Simulation summary

quartz (O₂Si) (#154), substitutional Ge impurity at the Si site paired with a substitutional B impurity at the Si site, charge +1, spin 1, about C1 symmetry, nucleus: Ge with 4 O at 1.71 to 1.79 Å, part of the defect, 3.55 Å from the atom with the most spin by DFT-HSE06 (remark: HSE06, which gave the structure, may spread the hole too far; the isotropic part lacks core polarization) → a_iso(⁷³Ge) 2.43 MHz, ⁷³Ge axial hyperfine parameter b (defined by A∥ = a + 2b) -0.23 MHz
rutile GeO2 (P42/mnm), vacancy of Ge, charge -2, spin 1, about Ci symmetry, nucleus: Ge with 6 O at 1.77 to 1.95 Å, 3.5 Å from the atom with the most spin, mean of 2 alike by PBEsol on HSE06 geometries (remark: the isotropic part lacks core polarization) → a_iso(⁷³Ge) 1.41 MHz, ⁷³Ge axial hyperfine parameter b (defined by A∥ = a + 2b) -0.02 MHz
zinc-blende GeSi, Si vacancy paired with a substitutional P impurity at the Ge site, an ordered alloy, charge -1, spin 1, about C3v symmetry, nucleus: Ge with 3 Si at 2.41 to 2.43 Å, with the most spin, mean of 3 alike by DFT-HSE06 (remark: the ground state is unsure; the isotropic part lacks core polarization) → a_iso(⁷³Ge) -116 MHz, ⁷³Ge axial hyperfine parameter b (defined by A∥ = a + 2b) -6.65 MHz
Ge, divacancy, at the measured lattice, charge -3, spin 1/2, about C1 symmetry, nucleus: Ge with 3 Ge at 2.50 to 2.52 Å, 5.36 Å from the atom with the most spin by DD-PBE0 on HSE06 geometries (remark: probably depends on the cell's size; sensitive to the k-mesh; the isotropic part lacks core polarization) → a_iso(⁷³Ge) -59.5 MHz, ⁷³Ge axial hyperfine parameter b (defined by A∥ = a + 2b) -1.20 MHz
diamond cubic Si (Fd-3m), Ge on Si's site next to Zn on Si's site, charge -1, spin 1/2, about Cs symmetry, nucleus: Ge with 3 Si at 2.38 to 2.39 Å and 1 Zn at 2.55 Å, part of the defect and with the most spin by DFT-HSE06 (remark: sensitive to the k-mesh; the isotropic part lacks core polarization) → a_iso(⁷³Ge) -55.9 MHz, ⁷³Ge axial hyperfine parameter b (defined by A∥ = a + 2b) -18.4 MHz
beta-Ga₂O₃ (#12), Ga vacancy paired with a substitutional Ge impurity at the Ga site, charge 0, spin 1, on the Ga site with 4 O at a mean 1.84 Å and the Ga site with 4 O at a mean 1.84 Å, about C2h symmetry, nucleus: Ge with 6 O at 1.90 to 1.93 Å, part of the defect, 3.72 Å from the atom with the most spin by PBEsol on HSE06 geometries (remark: the isotropic part lacks core polarization) → a_iso(⁷³Ge) 1.14 MHz, ⁷³Ge axial hyperfine parameter b (defined by A∥ = a + 2b) -0.05 MHz
α-Al₂O₃, O vacancy paired with a substitutional Ge impurity at the Al site, charge 0, spin 1/2, about C1 symmetry, nucleus: Ge with 3 O at 1.95 to 2.20 Å, part of the defect and with the most spin by PBEsol on HSE06 geometries (remark: the isotropic part lacks core polarization) → a_iso(⁷³Ge) -757 MHz, ⁷³Ge axial hyperfine parameter b (defined by A∥ = a + 2b) -5.35 MHz